DFT results

compound & space group & case & theory & cleaving energy [J/m^2] \\
\hline
Re2SeTe3 & P-1 & sheet, 1 layer & HSE06+D3 & 0.31 \\
BiSb3S2Te4 & Pm & sheet, 2 layers & PET-OMat-S+D3(BJ) (machine-learned potential) & 0.37 \\
Mo$_{3}$VSe$_{7}$Te & Cm, No. 8 & 2D form, 1-layer & r²SCAN+D3(BJ)-ATM & 0.36 \\
Bi$_{5}$SbS$_{4}$Te$_{5}$ & Cm, No. 8 & 2D form, 1-layer & r²SCAN+D3(BJ) & 0.29 \\
HfNbS2Te2 & P2/m & sheet, 1 layer & r²SCAN+D3(BJ) & 0.42 \\
Hf2TaSn2Se10 & C2/m & sheet, 1 layer & r²SCAN+D3(BJ) & 0.33 \\
HfSnPtSe$_{6}$ & Cm, No. 8 & 2D form, 2L & MACE-MPA-0+D3(BJ) (machine-learned potential) & 0.51 \\
BaV$_{2}$F$_{12}$ & P1, No. 1 & 2D form, 2L & rVV10 & 0.17 \\
YSI & Pmmn & sheet, 1 layer & r²SCAN+D3(BJ) & 0.18 \\
InGaSeTe & P3m1 & sheet, 2 layers & r²SCAN+D3(BJ)-ATM & 0.23 \\
Sb$_{2}$SeTe$_{2}$ & P2$_{1}$/m, No. 11 & 2D form, 2L & PET-MAD-S 1.6+D3(BJ) (machine-learned potential) & 0.33 \\
AlOCl & Pca2$_{1}$, No. 29 & 2D form, 1-layer & r²SCAN+D3(BJ) & 0.17 \\
ScSbSe$_{3}$ & P2$_{1}$/m, No. 11 & 2D form, 2L & r²SCAN+D3(BJ) & 0.31 \\
NbMo3S8 & Cm & sheet, 2 layers & r²SCAN+D3(BJ) & 0.52 \\
PbZnSeTe & P3m1 & sheet, 1 layer & rVV10 & 0.37 \\
HfPtSe$_{3}$Te & Cm, No. 8 & 2D form, 1-layer & r²SCAN+D3(BJ) & 0.45 \\
SnGeTe$_{3}$ & P-31m, No. 162 & 2D form, 1-layer & r²SCAN+rVV10 & 0.33 \\
USbAsO$_{6}$ & Cm, No. 8 & 2D form, 1-layer & SevenNet-l3i5+D3(BJ) (machine-learned potential) & 0.68 \\
Al$_{3}$B$_{5}$N$_{5}$P$_{3}$ & Cm, No. 8 & 2D form, 1-layer & r²SCAN+D3(BJ) & 0.43 \\
NbOBr$_{2}$ & C2, No. 5 & 2D form, 1-layer & r²SCAN+D3(BJ) & 0.24 \\
HfTe$_{5}$ & Cm, No. 8 & 2D form, 3L & LDA & 0.20 \\
Sn$_{2}$PtS$_{5}$Se & Cm, No. 8 & 2D form, 2L & rVV10 & 0.41 \\
Cu$_{2}$CrS$_{4}$ & P-42m, No. 111 & 2D form, 1-layer & r²SCAN+rVV10 & 0.32 \\
LiAlP2S6 & C2/c & sheet, 2 layers & rev-vdW-DF2 & 0.27 \\